DFT results

Cu₂Al₂TeS₃ in C2 / DFT-HSE06 / formation energy: -0.83 eV/atom
baddeleyite-type niobium oxynitride, (100) slab / DFT-r2SCAN / surface energy: 1.31 J/m2
titanyl sulfate in C2/c / the Bethe-Salpeter equation (on r²SCAN's bands, from G0W0's gap) / calculated photon energy of the first bright exciton (counted from G0W0's gap): 3.65 eV
Fe4AlSi3 in R3 / DFT-r2SCAN / ratio of the second-greatest to the greatest of the three principal plasma energies: 1 / share of sunlight that a flat surface absorbs: 51 % / transmittance of daylight through a film 10 nm thick: 25 % / plasmonic quality −ε1/ε2 at 633 nm: 0.00 / reflectance at 633 nm: 45 % / contrast of the reflectance between polarisations at 633 nm: 3 points
tin telluride in Cmcm / DFT-HSE06 / calculated band gap: 0.21 eV [measured: SnTe (rock salt): band gap = 0.18 eV (300 K, direct)]
Hf4NiBi2 in I4/mcm / DFT-r2SCAN / volume: 22.3 Å³/atom
BaCaTi₂O₆ in Amm2 / DFT-HSE06 / volume: 12.2 Å³/atom
MgNi4O8 in R-3m, temperature: 300 / DFT-HSE06 / share of the heat-carrying phonons' scattering that is by four-phonon collisions at 300 K by the Boltzmann equation in HSE06: 3.0 % / free path beyond which half of the heat is carried at 300 K by the Boltzmann equation in HSE06: 74.1 nm
spinel Y₂CdSe₄ in Fd3̄m / r²SCAN+rVV10 / lattice thermal conductivity in its best direction at 300 K by the Boltzmann equation in r2SCAN: 3.61 W/(m K) / share of the lattice thermal conductivity in r2SCAN with dispersion forces at 300 K that is left in grains of 50 nm: 43.3 %
Ti₂W₂C₃ in R3̄m / DFT-r2SCAN / root-mean-square Fermi velocity: 5.20 10⁵ m/s / plasma frequency along a: 5.25 eV / plasma frequency along b: 5.25 eV / plasma frequency along c: 3.68 eV
Ag₂HgGeTe₄ in I4̄ / r²SCAN+rVV10 / lattice thermal conductivity along a at 300 K by the Boltzmann equation in r2SCAN: 0.45 W/(m K) / lattice thermal conductivity along b at 300 K by the Boltzmann equation in r2SCAN: 0.45 W/(m K) / lattice thermal conductivity along c at 300 K by the Boltzmann equation in r2SCAN: 0.32 W/(m K) / free path beyond which half of the heat is carried at 300 K by the Boltzmann equation in r2SCAN: 5.4 nm / mean lattice thermal conductivity with one isotope of each element at 300 K by the Boltzmann equation in r2SCAN: 0.41 W/(m K) / share of the heat-carrying phonons' scattering that is by four-phonon collisions at 300 K by the Boltzmann equation in r2SCAN: 32.0 %
hemimorphite (Zn₄Si₂O₇(OH)₂·H₂O) / DD-r²SCANH with spin-orbit coupling / calculated band gap: 7.52 eV